DFT results

CdI2-type hafnium diselenide / vdW-DF2 / lowest optical phonon at the zone centre (negative if imaginary) 66.97 cm⁻¹
HgSiCSe, atomically thin sheet, both in-plane lattice constants changed by +6% / PET-OMAD-S (machine-learned potential) / lowest optical phonon at the zone centre (negative if imaginary) 55.63 cm⁻¹
Sr2CaO3 (P-3m1) / rigid-ion Morse (force field) / lowest optical phonon at the zone centre (negative if imaginary) 110.4 cm⁻¹
hexagonal close-packed zirconium / GGA-PBE / lowest optical phonon at the zone centre (negative if imaginary) 76.23 cm⁻¹